c-Si, Au–S complex (Au(Si)–S(Si)), charge 0, spin 1/2, about Cs symmetry, nucleus: Si with 3 Si at 2.32 to 2.34 Å and 1 Au at 2.35 Å, 2.35 Å from the atom with the most spin; DD-PBE0 on HSE06 geometries (remark: the isotropic part lacks core polarization); isotropic ²⁹Si hyperfine coupling a 17.9 MHz; axial ²⁹Si hyperfine coupling b (A∥ = a + 2b) 0.50 MHz
3C-SiC (F-43m, #216), Pt incorporated on the Si sublattice (Pt(Si)), 3C polytype, charge -1, spin 3/2, about Td symmetry, nucleus: Si with 4 C at 1.85 to 1.90 Å, 3.1 Å from the atom with the most spin, mean of 12 alike; PBEsol on HSE06 geometries (remark: the isotropic part lacks core polarization); isotropic ²⁹Si hyperfine coupling a -0.07 MHz; axial ²⁹Si hyperfine coupling b (A∥ = a + 2b) -0.17 MHz
HfSiO4 (I41/amd, #141), Cu incorporated on the Hf sublattice (Cu(Hf)), charge -1, spin 1, about C2v symmetry, nucleus: Si with 4 O at 1.63 Å, 3.39 Å from the atom with the most spin, mean of 2 alike; PBEsol on HSE06 geometries (remark: the isotropic part lacks core polarization); isotropic ²⁹Si hyperfine coupling a -2.42 MHz; axial ²⁹Si hyperfine coupling b (A∥ = a + 2b) -0.89 MHz
β-Si3N4, Nb incorporated on the Si sublattice (Nb(Si)), charge -1, spin 1, about Cs symmetry, nucleus: Si with 4 N at 1.66 to 1.76 Å, 3.03 Å from the atom with the most spin, mean of 2 alike; PBEsol on HSE06 geometries (remark: the isotropic part lacks core polarization); isotropic ²⁹Si hyperfine coupling a -18.0 MHz; axial ²⁹Si hyperfine coupling b (A∥ = a + 2b) -0.85 MHz
sinoite (Si2N2O), vanadium incorporated on the Si sublattice, charge -2, spin 3/2, about C1 symmetry, nucleus: Si with 1 O at 1.64 Å and 3 N at 1.65 to 1.75 Å, 3.1 Å from the atom with the most spin; r2SCAN on HSE06 geometries (remark: the isotropic part lacks core polarization); isotropic ²⁹Si hyperfine coupling a -10.6 MHz; axial ²⁹Si hyperfine coupling b (A∥ = a + 2b) -0.57 MHz
quartz (SiO2) (P3221, #154), S–H complex (S(O)–H(i)), charge 0, spin 1/2, about C1 symmetry, nucleus: Si with 3 O at 1.60 to 1.61 Å and 1 S at 2.08 Å, 2.91 Å from the atom with the most spin; PBEsol on HSE06 geometries (remark: this charge is never the stable one; the isotropic part lacks core polarization); isotropic ²⁹Si hyperfine coupling a -8.88 MHz; axial ²⁹Si hyperfine coupling b (A∥ = a + 2b) -1.82 MHz
zincblende Si0.5Ge0.5, Fe incorporated on the Si sublattice (Fe(Si)), an ordered alloy, charge 0, spin 2, about C3v symmetry, nucleus: Si with 4 Ge at 2.38 to 2.41 Å, 3.96 Å from the atom with the most spin, mean of 6 alike; HSE06 (remark: the isotropic part lacks core polarization); isotropic ²⁹Si hyperfine coupling a -5.03 MHz; axial ²⁹Si hyperfine coupling b (A∥ = a + 2b) -0.98 MHz